Relaxed structures from a DFT study of the aqueous cleavage of the Al-As bond of Al(OH)2(H2O)-AsH2 (a cluster model of AlAs) by HCl; 3 further explicit waters, its parts already together

They can include metastable forms and fragments. Learned potentials proposed many of the starting structures.

The reactants' complex (1 Al, 1 As, 1 Cl, 13 H and 6 O atoms, singlet), relaxed in B3LYP-D4 in a continuum of water:
22
pbc="F F F"
O 0.427 -0.589 1.005
Al 0.855 -0.948 -0.753
O 2.508 -0.429 -0.845
O -0.179 0.296 -1.653
As 0.168 -3.172 -1.471
Cl -3.148 -0.05 -1.389
O 1.104 1.879 1.728
O -2.109 -0.826 1.441
O 0.428 2.686 -0.856
H -0.561 -0.707 1.233
H 3.002 -0.594 -1.659
H -1.181 0.176 -1.613
H 0.014 1.264 -1.396
H 0.977 -3.864 -0.375
H -1.099 -3.14 -0.619
H 0.701 0.314 1.345
H 2.034 1.996 1.982
H 0.589 2.247 2.464
H -2.51 -0.611 0.56
H -2.36 -1.747 1.614
H -0.323 3.299 -0.832
H 0.662 2.521 0.087

The products' complex (1 Al, 1 As, 1 Cl, 13 H and 6 O atoms, singlet), relaxed in B3LYP-D4 in a continuum of water:
22
pbc="F F F"
O -1.022 1.025 0.974
Al -0.322 1.482 -0.556
O 1.118 2.447 -0.364
O 0.189 -0.115 -1.302
As -2.643 -1.88 -1.528
Cl -1.75 2.35 -1.937
O 1.852 -1.283 0.189
O -0.11 -1.273 2.086
O 3.223 1.036 0.629
H -1.348 1.711 1.573
H 1.429 2.979 -1.11
H 0.902 -0.645 -0.74
H -0.547 -0.745 -1.499
H -2.882 -3.371 -1.349
H -3.61 -1.471 -0.428
H 0.151 -1.104 3.004
H 2.438 -0.515 0.417
H -3.665 -1.729 -2.644
H 1.248 -1.378 0.968
H -0.476 -0.411 1.755
H 2.48 1.61 0.304
H 3.345 1.279 1.559

An intermediate (1 Al, 1 As, 1 Cl, 13 H and 6 O atoms, singlet), relaxed in B3LYP-D4 in a continuum of water:
22
pbc="F F F"
O -1.564 1.893 -1.415
Al -0.665 0.516 -0.852
O -1.277 -1.095 -0.533
O 1.013 0.79 -0.089
As -1.625 1.339 1.701
Cl 2.925 -0.875 -1.838
O 0.134 -0.001 -2.53
O 1.382 -0.546 2.089
O 0.991 -2.527 0.229
H -1.516 2.119 -2.354
H -1.868 -1.21 0.224
H 1.771 0.422 -0.621
H 1.139 0.386 0.842
H -3.075 1.751 1.834
H -1.028 2.544 2.396
H -1.589 0.406 2.893
H 1.066 -0.371 -2.492
H 0.112 0.633 -3.267
H 1.254 -1.384 1.575
H 0.619 -0.493 2.687
H 0.147 -2.111 -0.075
H 1.654 -2.185 -0.405

An intermediate (1 Al, 1 As, 1 Cl, 13 H and 6 O atoms, singlet), relaxed in B3LYP-D4 in a continuum of water:
22
pbc="F F F"
O 1.292 -1.588 1.109
Al 0.585 -0.832 -0.306
O 0.234 0.859 0.295
O -1.526 0.519 -3.211
As 1.828 -0.655 -2.405
Cl -1.393 -1.74 -0.722
O 0.019 -1.3 3.461
O -0.749 2.486 -1.464
O -0.805 1.133 2.645
H 1.698 -2.459 0.995
H -0.158 1.533 -0.359
H -0.666 0.316 -3.617
H -1.66 -0.213 -2.58
H 3.175 -0.395 -1.733
H 2.072 -2.159 -2.502
H -0.564 0.256 3.05
H 0.536 -1.465 2.626
H 0.678 -1.271 4.171
H -1.521 2.978 -1.144
H -1.102 1.847 -2.134
H -0.2 0.998 1.209
H -1.774 1.148 2.616

An intermediate (1 Al, 1 As, 1 Cl, 13 H and 6 O atoms, singlet), relaxed in B3LYP-D4 in a continuum of water:
22
pbc="F F F"
O -1.511 -0.229 1.507
Al -1.121 0.614 -0.001
O -2.033 0.691 -1.517
O -0.277 -1 -0.672
As 1.223 1.709 -0.006
Cl -1.901 2.692 0.771
O 1.875 -1.83 0.608
O 0.636 -1.092 2.891
O -0.469 -0.506 -3.34
H -1.997 0.318 2.139
H -2.573 1.483 -1.637
H 1.532 -1.596 1.511
H -0.154 -1.009 -1.654
H 2.405 0.996 -0.608
H 1.347 3.05 -0.677
H 0.361 -1.838 3.445
H 0.57 -1.328 -0.24
H 1.786 2.051 1.347
H 2.607 -1.214 0.447
H -0.191 -0.795 2.419
H -0.939 -1.179 -3.855
H -1.176 0.015 -2.877
